Simulation summary

Li2CdIn (space group F-43m); DFT (r2SCAN); shear modulus: 25 GPa; Young's modulus: 62 GPa